At the r2SCAN meta-GGA level, a neutral vacancy on the Ca sublattice in Au2AgCa6 (#71) (Wyck. 8l, x/a = 0, y/b = 0.19, z/c = 0.25, Ca-rich chemical potential limit) shows a defect formation enthalpy ΔHf of 1.2 eV.

At the r²SCAN with HSE06 band edges level, a Co-for-Hf substitution in perovskite strontium hafnium sulfide (at the allowed chemical potentials that minimize its formation energy) shows an E_form (EF at midgap) of 1.56 eV.

According to HSE06 hybrid DFT, an As–As defect pair (As_N–As_N) in wurtzite gallium nitride (#186) has a complex binding energy ((As_N-As_N)[2+] from As_N[1+] + As_N[1+], isolated defects minus complex) of 1.56 eV, a complex binding energy ((As_N-As_N)[1+] from As_N[0] + As_N[1+], isolated defects minus complex) of 0.82 eV and a complex binding energy ((As_N-As_N)[0] from As_N[0] + As_N[0], isolated defects minus complex) of -0.02 eV.

At the r²SCAN with HSE06 band edges level, a vacancy on the Se sublattice in β-gallium(III) selenide (under growth conditions most conducive to the defect, on the 4a site at (0.13, 0.41, 0.36)) shows a formation energy in the +2 charge state with the Fermi level at the valence band maximum of 0.63 eV, a formation energy in the +1 charge state with the Fermi level at the valence band maximum of 1.74 eV, a formation energy in the 0 charge state with the Fermi level at the valence band maximum of 0.93 eV, a formation energy in the -1 charge state with the Fermi level at the valence band maximum of 2.72 eV and a formation energy in the -2 charge state with the Fermi level at the valence band maximum of 4.57 eV.